We ran HSE06-D3//r²SCAN+rVV10 on SiH2(NHtBu)2 adsorbed on hydroxylated bixbyite In2O3(111), with 3.4 bridging OH per nm² (coverage 0.56 per nm², intact) (remark: not checked against measurements; at best metastable, as a reacted form is lower in r2SCAN+rVV10) and found that its E_ads (negative for stable adsorption) is -2.05 eV.
When IrCl(CO)3 adsorbed on Si-terminated IrSi(011) (b < a < c) precovered with 7.6 I nm⁻² (lateral cell area: 1.57 nm²) is calculated with r²SCAN+rVV10//rev-vdW-DF2 (remark: the same calculation in rev-vdW-DF2 missed its lab check on clean surfaces), the adsorption energy (negative values indicate binding) is -0.71 eV.
When TaF5/Si-terminated TaSi2(10-12) with an Ta precoverage of 17.7 nm⁻² (lateral cell area: 1.53 nm²) is calculated with r²SCAN+rVV10//rev-vdW-DF2 (remark: the same calculation in rev-vdW-DF2 missed its lab check on clean surfaces; an adsorbed state may be short-lived; the layer has a lower arrangement that the search missed), the adsorption energy (negative values indicate binding) is -5.47 eV and the coverage-induced change in adsorption energy from the clean surface (positive if weaker) is -4.55 eV.
When SiFI3/ZrSi2(021) (c < a < b setting, Si-terminated) is calculated with rev-vdW-DF2 (remark: this method missed its lab check; some starts fell apart, so it may be short-lived), the adsorption energy (negative values indicate binding) is -0.83 eV and the E_form using HF, SiH4, HI and H2 gases as references is -3.99 eV.
We ran optB88-vdW//rev-vdW-DF2 on CH3 adsorbed on Mo(110) precovered with 2.3 acac per nm² (1.75 nm² cell, acac: acetylacetonate) (remark: the same calculation in rev-vdW-DF2 missed its lab check on clean surfaces; the layer has a lower arrangement that the search missed) and found that its adsorption energy (negative values indicate binding) is -2.49 eV.
We ran RPBE//rev-vdW-DF2 on HI* on Si-terminated tetragonal MoSi2(112) with I* preadsorbed at 6.5 nm⁻² (lateral cell area: 1.24 nm²) (remark: the same calculation in rev-vdW-DF2 missed its lab check on clean surfaces; the surface itself rearranges; the layer has a lower arrangement that the search missed) and found that its adsorption energy (negative values indicate binding) is 0.07 eV.
We ran ωB97M-V//r²SCAN+rVV10 on adsorbed TDMAHf on an adsorbate-free GaP(110) surface (molecular adsorbate, areal density 0.80 nm⁻²) (remark: the same calculation in r2SCAN+rVV10 missed its lab check) and found that its E_ads (negative for stable adsorption) is -2.63 eV.
When SiHCl3 on Si-terminated tetragonal WSi2(112) at an initial Si adatom coverage of 14.5 × 10¹⁴ cm⁻² (lateral cell area: 1.24 nm²) is calculated with RPBE//rev-vdW-DF2 (remark: the same calculation in rev-vdW-DF2 missed its lab check on clean surfaces; an adsorbed state may be short-lived; the search may have missed a lower arrangement of the layer), the adsorption energy (negative values indicate binding) is 0.22 eV and the coverage-induced change in adsorption energy from the clean surface (positive if weaker) is 0.00 eV.
We ran RPBE//rev-vdW-DF2 on Co(CO)3(NO) on the Co/Si-terminated (100) surface of CoSi at an initial N(CH3)2 coverage of 2.6 nm⁻² (lateral cell area: 1.17 nm²) (remark: the same calculation in rev-vdW-DF2 missed its lab check on clean surfaces; a pose with a barely broken bond is lower; an adsorbed state may be short-lived; it may split as it lands) and found that its adsorption energy (negative values indicate binding) is 0.10 eV.
When CH3 on PF3/Rh(111) at a precoverage of 3.0 PF3/nm² (lateral cell area: 1.01 nm²) is calculated with rev-vdW-DF2 (remark: this method missed its lab check on clean surfaces), the adsorption energy (negative values indicate binding) is -2.12 eV and the coverage-induced change in adsorption energy from the clean surface (positive if weaker) is 0.01 eV.
When AlH3(N(CH3)3) adsorbed on Pt(111) is calculated with optB88-vdW//rev-vdW-DF2 (remark: the same calculation in rev-vdW-DF2 missed its lab check), the adsorption energy (negative values indicate binding) is -0.58 eV and the ΔE_form (ref. Al(s), CH4(g), NH3(g), H2(g)) is 1.80 eV.
We ran rev-vdW-DF2//r²SCAN+rVV10 on atomic N adsorbed on fluorinated monoclinic ZrO2(001), with 7.5 bridging F per nm² (adsorbate density 0.93 nm^-2) (remark: not checked against measurements; a bond of the surface opens) and found that its E_ads (negative for stable adsorption) is -2.05 eV and its E(adsorbate/surface) − E(surface) − ½E(N2) is 3.11 eV.